Simulation summary

When W$_5$Nb$_2$C$_7$ (No. 187) is calculated with rev-vdW-DF2, the D(E) averaged from about 0.4 eV below to about 0.4 eV above E$_F$ is 0.353 states/eV per atom. When AlIn$_2$AsSb$_2$ (100) (No. 119) (6.6 Å film) is calculated with HSE06, the IP is 5.06 eV. We ran r2SCAN on a magnesium-on-silver substitution (site 2 of 3) in Cu$_4$Ag$_5$ (No. 12) (1 in 20) and found that its lattice parameter a is 4.077 Å, its b lattice parameter is 4.095 Å, its lattice constant c is 16.00 Å, its mean distance between the dopant and its 13 nearest neighbours is 2.857 Å and its relative change in volume per atom is 0.076 %. When a freestanding sheet of BiYO$_2$I$_2$ (No. 99) (1 layer) is calculated with r²SCAN+D3(BJ), the energy of cleavage is 0.28 J m⁻². We ran SevenNet-l3i5 (machine-learned potential) on LiAl3Cu12 (Im-3m) and found that its bulk modulus K is 128 GPa. When an indium-on-scandium substitution in ScBaO$_3$ (No. 221) (1 in 8) is calculated with HSE06, the D(E) averaged from about 0.4 eV below to about 0.4 eV above E$_F$ is 0.736 states/eV per atom. When NbV7B8 (C2) is calculated with r2SCAN, the D(E) averaged from about 0.4 eV below to about 0.4 eV above E$_F$ is 0.340 states/eV per atom and the E$_{mix}$ (ref. VB and NbB, both I41/amd) is 32.05 meV per atom. We ran MS-PBEl on PtRhGe (110) (No. 216) (10.1 Å film) (remark: doubtful: it includes the strain energy of another functional's geometry) and found that its surface energy is 1.70 J m⁻². We ran r²SCAN+SOC on Pb substituting for In (3-fold site) in Ba3In5 (P63/mmc) (1 in 20) (remark: doubtful: it includes the strain energy of another functional's geometry) and found that its substitution energy is -0.28 eV. When Al$_5$ScAs$_5$Se (No. 1) is calculated with MACE-MPA-0 (machine-learned potential), the formation energy is -0.44 eV per atom. We ran HISS on the (100) surface of Ta5Au (Cmmm) (5.1 Å film) (remark: doubtful: it includes the strain energy of another functional's geometry) and found that its surface energy is 2.92 J m⁻². We ran PBEsol on a neutral native chromium interstitial in bcc chromium (32-atom cell, from the pure elements) and found that its energy of formation is 6.51 eV. When GaPd$_2$Y (100) (No. 62) (3.6 Å film) is calculated with PBEsol, the workfunction is 4.21 eV. We ran HSE06 on Pd$_2$Mg (001) (No. 62) (12.2 Å film) (remark: doubtful: it includes the strain energy of another functional's geometry) and found that its surface energy is 1.44 J m⁻². When a sheet of Hf2Zr2S5Te3 (Pm) (1 layer) is calculated with HSE06+D3(BJ), the electron affinity χ is 5.06 eV. When a neutral native rhodium interstitial in Sn$_3$RhIr$_2$Mg$_3$ (No. 189) (27-atom cell) is calculated with MS-PBEl, the D(E) averaged from about 0.4 eV below to about 0.4 eV above E$_F$ is 0.461 states/eV per atom. When Ag substituting for Li (site 1 of 3) in Li3NpO4 (Fmmm) (1 in 12) is calculated with LDA+U, the net μ$_{spin}$ per cell is 8 μ_B and the largest single-site spin moment (m$_{max}$) is 1.710 μ_B. When the (100) surface of SrMg2InGe (I4mm) (4.5 Å film) is calculated with HSE06, the D(E) averaged from about 0.2 eV below to about 0.2 eV above E$_F$ is 0.454 states/eV per atom. When a freestanding sheet of HgPF$_6$Br (No. 1) (1 layer) is calculated with r²SCAN+D3(BJ) (remark: doubtful), the hole effective mass m$_h$* harmonically averaged over directions is 0.937 m0. We ran HSE06 on Cl substituting for Te (site 4 of 4) in Ge4Sb2Te7 (R-3m) (1 in 28) and found that its calculated max. energy gap near E$_F$ is 0.614 eV and its calculated E$_{LUMO}$ − E$_{HOMO}$ is 0.000 eV. We ran HSE06 on MoSeTe (No. 44) and found that its calculated max. energy gap near E$_F$ is 1.205 eV and its calculated E$_{LUMO}$ − E$_{HOMO}$ is 1.205 eV. When CoSrGe$_2$ (11-20) (No. 166) (6.0 Å film) is calculated with r2SCAN (remark: doubtful: the cell isn't fully relaxed), the workfunction is 3.34 eV. We ran rVV10 on a tin-on-niobium substitution in NbAuS$_3$ (No. 11) (1 in 6) and found that its D(E) averaged from about 0.4 eV below to about 0.4 eV above E$_F$ is 0.323 states/eV per atom. When Si$_2$CGe (110) (No. 42) (4.9 Å film) is calculated with r2SCAN, the surface energy is 1.25 J m⁻².